compound & space group & case & theory & smallest-magnitude principal value of the ¹⁷O hyperfine tensor [MHz] & ¹⁷O A-tensor eigenvalue of intermediate magnitude [MHz] & principal component of A(¹⁷O) with the largest absolute value [MHz] & core-polarization contribution to the ¹⁷O isotropic hyperfine coupling constant [MHz] \\
\hline
quartz (SiO2) & P3221 & substitutional iridium on the silicon site (Ir_Si), charge 0, spin 3/2, about C1 symmetry, nucleus: O with 1 Si at 1.61 Å and 1 Ir at 1.84 Å, 1.84 Å from the atom with the most spin & HSE06 & 5.71 & -10.2 & -22.0 & 11.8 \\
m-HfO2 & - & interstitial iron (Fe_i), charge 0, spin 1, about C1 symmetry, nucleus: O with 4 Hf at 2.16 to 2.32 Å and 1 Fe at 2.41 Å, 2.41 Å from the atom with the most spin & HSE06 & -11.7 & -12.0 & -21.4 & 2.11 \\